Calculated properties

| compound | case | method | remark | total spin population on the As atoms [electrons] | total spin population on the Ga atoms [electrons] | total spin population on the O atoms [electrons] | total spin population on the Si atoms [electrons] |
|---|---|---|---|---|---|---|---|
| ZB gallium(III) arsenide | oxygen-silicon pair (O<sub>As</sub>–Si<sub>Ga</sub>), spin-1/2 center with charge +1 and roughly C1 symmetry | DD-PBE0 on HSE06 geometries | this charge is never the stable one | 0.31 | 0.61 | 0.07 | 0.01 |